First-principles data

- iron in Fm-3m: PBEsol (remark: doubtful) magnetization M 0.38 Bohr magnetons per atom; vs expt.: Fe (bcc, Im-3m): saturation moment per atom 2.2 μB
- Fe7Ir (100) surface in I4/mmm, 8.0 Å thin film: PBEsol magnetization M 2.31 Bohr magnetons per atom
- CoGaGe, (110) film, about 10 Å thick (on the ordered crystal's own axes), with Fe for the outermost Co: LDA magnetization M 0.17 Bohr magnetons per atom
- WMnFeAl (110) surface in F-43m, 10.3 Å thin film: LDA magnetization M 0.24 Bohr magnetons per atom